First-principles data

r2SCAN meta-GGA run on Ga5As2Sb3 (space group R3m), +1.5% biaxial strain in the (0001) plane finished: lattice constant a = 4.275 Å, lattice constant c = 51.25 Å, density = 5.305 g/cm³, mean distance to the nearest neighbour = 2.551 Å, shortest distance from Sb to its first shell of neighbours = 2.630 Å, longest distance from Sb to its first shell of neighbours = 2.659 Å
r2SCAN meta-GGA run on CsRbCu₂F₆ (space group I422) (remark: doubtful) finished: lattice constant a = 6.246 Å, lattice constant c = 7.848 Å, mean distance to the nearest neighbour = 2.099 Å, shortest distance from Cu to its first shell of neighbours = 1.852 Å, longest distance from Cu to its first shell of neighbours = 1.962 Å
r2SCAN meta-GGA run on YbPt (space group Pm3̄m), +1.2% (111) biaxial strain (remark: doubtful) finished: lattice constant a = 3.455 Å, mean distance to the nearest neighbour = 2.947 Å, shortest distance from Pt to its first shell of neighbours = 2.947 Å, longest distance from Pt to its first shell of neighbours = 3.007 Å, strain normal to the (111) plane = -1.078 %
r2SCAN meta-GGA run on NbMoSi (space group Pnma) finished: lattice constant a = 6.802 Å, lattice constant b = 3.386 Å, lattice constant c = 8.067 Å, density = 7.756 g/cm³, mean distance to the nearest neighbour = 2.524 Å, shortest distance from Mo to its first shell of neighbours = 2.474 Å
r2SCAN meta-GGA run on Mo₃RuCN (space group Imm2) finished: lattice constant a = 4.167 Å, lattice constant b = 4.184 Å, lattice constant c = 8.275 Å, density = 9.552 g/cm³, mean distance to the nearest neighbour = 2.095 Å, shortest distance from Ru to its first shell of neighbours = 2.099 Å
r2SCAN meta-GGA run on Mg₃Ag₂P₂S (space group P4/mmm), 12 GPa finished: lattice constant a = 3.730 Å, lattice constant c = 9.191 Å, density = 4.968 g/cm³, mean distance to the nearest neighbour = 2.532 Å, shortest distance from Ag to its first shell of neighbours = 2.638 Å, longest distance from Ag to its first shell of neighbours = 2.908 Å
r2SCAN meta-GGA run on Cd₂Zn₅Te₇ (space group R3m) finished: lattice constant a = 4.403 Å, lattice constant c = 76.03 Å, density = 5.639 g/cm³, mean distance to the nearest neighbour = 2.669 Å
HSE06 hybrid DFT run on Ca₄Sn₂S₃O₅ (space group Pm), +1% (001) biaxial strain finished: lattice constant a = 6.723 Å, lattice constant b = 3.502 Å, lattice constant c = 10.85 Å, density = 3.853 g/cm³, mean distance to the nearest neighbour = 2.267 Å, shortest distance from Ca to its first shell of neighbours = 2.258 Å
r2SCAN meta-GGA run on Be₃CdHg₃S₇ (space group R3m), uniaxial strain ∥ [0001]: +0.5% finished: lattice constant a = 3.803 Å, lattice constant c = 69.10 Å, density = 5.560 g/cm³, mean distance to the nearest neighbour = 2.267 Å, shortest distance from Hg to its first shell of neighbours = 2.460 Å, longest distance from Hg to its first shell of neighbours = 2.548 Å
HSE06 hybrid DFT run on KCuC₂N₂ (space group R3̄m) (remark: doubtful: two programs disagree under PBEsol) finished: lattice constant a = 4.360 Å
r2SCAN meta-GGA run on CuC2N3 (space group Pnma), +1% biaxial strain in the (001) plane finished: lattice constant a = 15.51 Å, lattice constant b = 3.513 Å, lattice constant c = 6.026 Å, density = 2.621 g/cm³, mean distance to the nearest neighbour = 1.296 Å, shortest distance from Cu to its first shell of neighbours = 1.807 Å
r2SCAN meta-GGA run on KTi2PbO6 (space group C2/c) finished: lattice constant a = 10.70 Å, lattice constant b = 10.11 Å, lattice constant c = 6.118 Å, density = 4.590 g/cm³, mean distance to the nearest neighbour = 1.953 Å, β of the conventional cell = 106.7 °
r2SCAN meta-GGA run on Hf₂ZrCo₉ (space group R3̄m) finished: lattice constant a = 4.721 Å, lattice constant c = 23.35 Å, density = 10.82 g/cm³, mean distance to the nearest neighbour = 2.444 Å
DFT (PBEsol) run on TiMoPtSi3 (space group Amm2), +2.4% uniaxial strain along [001] finished: lattice constant a = 3.272 Å, lattice constant b = 3.973 Å, lattice constant c = 13.31 Å, density = 8.122 g/cm³, mean distance to the nearest neighbour = 2.517 Å, shortest distance from Pt to its first shell of neighbours = 2.363 Å
r2SCAN meta-GGA run on AgZrPO₅ (space group C2/c) finished: lattice constant a = 7.151 Å, lattice constant b = 8.734 Å, lattice constant c = 7.649 Å, density = 4.837 g/cm³, mean distance to the nearest neighbour = 1.741 Å, β of the conventional cell = 117.0 °
HSE06 hybrid DFT run on In₂Ga₃P₄As (space group Cm), uniaxial strain ∥ [100]: +2% finished: lattice constant a = 13.56 Å, lattice constant b = 3.987 Å, lattice constant c = 9.858 Å, density = 4.594 g/cm³, mean distance to the nearest neighbour = 2.424 Å, shortest distance from Ga to its first shell of neighbours = 2.363 Å